| Crystal | Symmetry | System | Functional | Remark | Result | lab value |
|---|---|---|---|---|---|---|
| normal Ga-O bond near the interface of a-Al2O3 on a-InGa3Zn2O8 | - | 0.9 Å into the amorphous InGa3Zn2O8 from interface 2, total charge 0, reaction: Ga-O + H2O → Ga-OH + H-O | HISS + transition-state theory with a kT/h prefactor | one path at one site in one model; not checked against measurements | log10 of the zero-point-corrected reverse rate per second (at 125 °C) 2.3; log10 of the zero-point-corrected reverse rate per second (at 400 °C) 6.9 | - |
| amorphous 1:2:1 indium-gallium-zinc oxide | - | In atom (with a share of the trapped electrons; neighbours O at 2.17, 2.22, 2.35 and 2.37 Å; nearest metal Ga at 2.65 Å; 4.55 Å from the defect) at interstitial H (charge -1; as a hydroxyl; nearest metals Ga at 2.3 Å, Zn at 2.3 Å, In at 2.6 Å, Ga at 2.8 Å and Ga at 3.0 Å) | r2SCAN ΔSCF | not checked against measurements; a learned potential made the glass; it may ionize in a larger cell; metals trap two of the electrons, and in HSE06 such forms are almost never as stable as charge +1; without the cell's charged background, about 0.2 eV higher per unit of positive charge | core-level In 3d binding-energy shift (relative to its element's mean in the defect-free film) -0.67 eV | - |
| clean tungsten (110) surface | - | ordered monolayer of the carboxylic acid C9H18O2 (R-COOH → RCOO* + ½ H2, R = octyl), 4.04 molecules/nm², 2 per cell | r2SCAN+rVV10 on rev-vdW-DF2 geometries | not checked against measurements; a carboxylate has bent over, and binds through its carbon too | reaction energy per molecule (from the uncoated surface and the gas, negative if favourable) -2.86 eV | - |
| polar o-HfO2 with 6.25% of the cations replaced by Ti | - | 0 GPa, one Hf30Ti2O64 quasirandom supercell, spatially uniform +P to −P switching, cross-plane oxygen motion through Pbcm | r2SCAN+rVV10 | not checked against measurements | switching barrier 152.5 meV per formula unit; energy of the reversed state relative to the start, with the dopants left in place 0.1 meV per formula unit; spontaneous polarization (half the charge switched along c) 68.7 μC/cm² | - |
| vacant O site in amorphous Ga–Zn oxide (Ga:Zn = 2:1) | - | simulation cell of 168 atoms, sample ID 7, Fermi level at the conduction band bottom, energies vs. ½O2 | DD-PBE0 | a learned potential made the glass; not checked against measurements; corrected for the glass's own relaxation | formation energy at the most stable site (charge +2) 3.98 eV | - |
| diamond cubic Si | Fd-3m | Cu on Si's site, in its lowest form at each charge | DD-r2SCAN | the spin is unsure | transition level above valence band (-1/-2) 0.93 eV; pressure coefficient of the transition level's height above the valence band (-1/-2) 3 meV/GPa; pressure coefficient of the transition level's depth below the conduction band (-1/-2) -20 meV/GPa | Si (Fd-3m): defect level below the conduction band 0.16 eV (for Cu, double acceptor, substitutional) |
| H-free amorphous silicon oxycarbide with 9 at.% C (Si42C10O64 model) | - | reaction Si-O + HCl → Si-Cl + H-O of one molecule with one Si-O bond, one representative site, d(Si–O) = 1.63 Å, ∠Si–O–Si = 134°, attacked Si bound to 4 O, leaving O to 2 Si | rev-vdW-DF2 on r2SCAN+rVV10 geometries | the same calculation in r2SCAN+rVV10 missed its lab check on reaction energies; the glass is a bond-switching model; the attacked bond doesn't fully break | reaction energy (from the free gas and the empty glass, negative if favourable) 1.05 eV | - |
| Ti adatom on freestanding 1L-MoS2 (2H, biaxial strain ε = +4%) | - | - | HSE06 hybrid DFT | a charge is only barely stable; such values missed their lab check | transition level above valence band (+2/+1) 0.07 eV; transition level below conduction band (+2/+1) 1.22 eV; transition level relative to the vacuum level (+2/+1) -6.09 eV | - |
| amorphous 4:2:3 indium-gallium-zinc oxide | - | Zn atom (neighbours O at 1.87, 1.93 and 1.96 Å; nearest metal Zn at 2.85 Å; 2.19 Å from the defect) at an O vacancy (charge +1; the missing O was bonded to 1 In, 1 Ga and 2 Zn; nearest metals Ga at 1.9 Å, Zn at 2.2 Å, Zn at 2.2 Å, In at 2.9 Å and Ga at 3.2 Å) | LAK on r2SCAN geometries | not checked against measurements; a learned potential made the glass; the isotropic part lacks core polarization; this form is never the stable one in HSE06 | isotropic ⁶⁷Zn hyperfine coupling 7.0 MHz; principal ⁶⁷Zn hyperfine value (smallest in size) 0.3 MHz; principal ⁶⁷Zn hyperfine value (middle in size) 4.3 MHz; principal ⁶⁷Zn hyperfine value (largest in size) 16.4 MHz | - |
| α-cristobalite SiO2(101) with 4.9 single silanols per nm² | - | reaction O-H* + SiMe3(NC4H8) → O-SiMe2(NC4H8)* + CH4 (first ligand exchange), 1.63 nm² cell | ωB97M-V//r2SCAN+rVV10 with a CCSD(T) cluster correction | not checked against measurements | adsorption energy before reaction (negative if bound) -1.02 eV; reaction energy (from the separated reactants to the separated products) -1.90 eV; reaction energy (from the separated reactants to the adsorbed products, before desorption) -2.08 eV; desorption energy of the gaseous product 0.18 eV | - |
| gaseous HfCl3(OiPr) | - | name: trichloro(isopropoxo)hafnium | ωB97M-V//ωB97X-D3(BJ) | - | change in the cation's energy on relaxing from the neutral's geometry -0.77 eV | - |
| amorphous HfO2 with 6.7 OH per 100 Å² of surface | - | reaction HfCl4 → HfCl3* + Cl* at a full inhibitor layer of butanethiol (bound by BuSH + OH* → C4H9S* + H2O; 3.3 per nm²), less one molecule per cell,, 1.19 nm² supercell, gas pressure 10 Pa | transition-state theory on rev-vdW-DF2//r2SCAN+rVV10 | not checked against measurements; one patch of a glass that a learned potential made; the product can fall back, so it assumes a further step that takes 1 s; with estimated vibrations | log10 of the net rate per site in s⁻¹, ignoring competing reactions (150 °C) -8.7; log10 of the net rate per site in s⁻¹, ignoring competing reactions (250 °C) -7.1; log10 of the net rate per site in s⁻¹, ignoring competing reactions (350 °C) -6.9 | - |
| pristine Mo(110) | - | reaction MoCl5 → MoCl4* + Cl* at a full inhibitor layer of acetone (bound by acetone → C3H5O* + ½ H2; 4.6 per nm²), less one molecule per cell,, 1.54 nm² supercell, gas pressure 10 Pa | transition-state theory on optB88-vdW//r2SCAN+rVV10 | not checked against measurements; from a constrained structure, not a true saddle; other bonds change too; the inhibitors move aside, over an unknown barrier; with estimated vibrations | Arrhenius activation energy of the reaction from the adsorbed state (400 °C) 1.11 eV; log10 of the rate constant of the reaction from the adsorbed state in s⁻¹ (400 °C) 4.9; log10 of the reverse rate constant in s⁻¹ (400 °C) 8.7; log10 of the forward rate per site in s⁻¹, ignoring the reverse reaction (400 °C) 4.0 | - |
| H-terminated Si(110) (except at the reaction site) | - | reaction Si2H5* + H* → SiH2* + SiH4(g) (elimination from an adsorbed fragment; the group's SiH3 leaves with the other site's H, and its Si atom bonds to that site) at two bonded surface atoms (Ge-Si2H5 and Ge-H), simulation cell of area 1.25 nm² | HSE06-D3(BJ)//r2SCAN+rVV10 with a ωB97M-V cluster correction | not checked against measurements | reaction energy (to the separated products) 1.66 eV; reaction energy (to the adsorbed products, before desorption) 1.44 eV; desorption energy of the gaseous product 0.22 eV | - |
| gaseous GaMe(NEt2)⁻ | - | singlet, anion of: (diethylamido)(methyl)gallium | ωB97X-D3(BJ) | - | zero-point energy 4.688 eV | - |
| monoclinic ordered In0.125Al0.875N | Cm | P in an interstitial position, atomically ordered alloy | r2SCAN meta-GGA | the guest may have taken a host atom's site | distance from the P atom to its nearest neighbour, N (charge +5) 1.66 Å | - |
| decomposition of adsorbed SiI2N(C(CH3)(NCH3))(CH3) to adsorbed SiIN(C(CH3)(NCH3))(CH3) and adsorbed I over the Co/Si-terminated (100) surface of CoSi | - | - | rev-vdW-DF2 | this method missed its lab check; the saddle has no imaginary mode on a rigid slab | activation barrier from the adsorbed reactant 0.04 eV | - |
| amorphous InZnO_x (In/Zn = 1/1) | - | O atom (bonded to 2 In and 2 Zn; 3.34 Å from the defect) at interstitial H (charge -1; as H on metal; nearest metals Zn at 1.6 Å, Zn at 1.8 Å, In at 2.6 Å, In at 2.8 Å and Zn at 3.2 Å) | HSE06 on r2SCAN geometries | such values missed their lab check; a learned potential made the glass; usually not the lowest form at this charge; includes a lasting rearrangement of the glass | quadrupole coupling C_Q of ¹⁷O 2.39 MHz | - |
| amorphous 10:1:1 indium-gallium-zinc oxide | - | In atom (bonded to 6 O; 3.12 Å from the defect) at interstitial H (charge -1; as a hydroxyl; nearest metals In at 2.6 Å, Ga at 2.6 Å, Ga at 2.8 Å, In at 2.8 Å and In at 3.1 Å) | HSE06 on r2SCAN geometries | such values missed their lab check, which had only other elements; a learned potential made the glass; it may ionize in a larger cell; metals trap two of the electrons, and in HSE06 such forms are almost never as stable as charge +1; includes a lasting rearrangement of the glass | quadrupole coupling C_Q of ¹¹⁵In 139 MHz | - |
| gaseous CH3CH(CH3)NH2 | - | partial pressure 10 Pa in 100 Pa of N2 | unimolecular rate theory on r2SCAN-D4//PBE0-D3(BJ) | the same calculation in ωB97M-V missed its lab check on main-group rates | log10 of an upper bound on the total one-step unimolecular decomposition rate in s⁻¹ (100 °C) -23.6; log10 of an upper bound on the total one-step unimolecular decomposition rate in s⁻¹ (200 °C) -14.5; log10 of an upper bound on the total one-step unimolecular decomposition rate in s⁻¹ (300 °C) -8.5; log10 of an upper bound on the total one-step unimolecular decomposition rate in s⁻¹ (400 °C) -4.4; temperature at which an upper bound on the total one-step unimolecular decomposition rate reaches 0.01 s⁻¹ 480 °C | - |
| NiAl | Pm-3m | Rh on Al's site, rich limits set by the pure elements or spontaneous vacancies, ignoring other compounds | optB86b-vdW on r2SCAN geometries | not checked against measurements | solution energy (Ni-rich, Rh from bulk Rh) -0.14 eV; solution energy (Al-rich, Rh from bulk Rh) 0.92 eV | - |
| gas-phase bond fission of (CF3)2CHOH yielding CF3CH(O)CF3 + H | - | parent molecule: hexafluoroisopropanol | PBE0-D3(BJ)//ωB97X-D3(BJ) | not checked against measurements | bond dissociation energy at 0 K 4.46 eV | - |
| Co substituting for Ru at the metastable form of the coincidence interface of RuAl(110) with O-terminated α-quartz SiO2(0001) | - | one solute atom per 1.26 nm², matched at 10:6 surface cells, rotated by 0°, SiO2 strained by 1.1% and -1% | DFT (PBEsol) | the same calculation in r2SCAN missed its lab check; an idealized interface, with no sites tried inside the SiO2; the partner has distorted; the clean interface may be only metastable; the interface was relaxed in a higher electronic state; the conductor would break within itself first; the fracture surfaces are metastable; the bare oxygen-rich face may have a lower form | Rice-Wang change in the work of separation per solute atom (negative if embrittling) (solute on the RuAl fracture surface) 0.18 eV | - |
| the gas-phase dissociative electron attachment e⁻ + GaS → Ga⁻ + S | - | - | CCSD(T)//ωB97X-D3(BJ) | not checked against measurements; an atom's spin-orbit lowering may be too small | thermochemical threshold energy at 0 K 3.26 eV | - |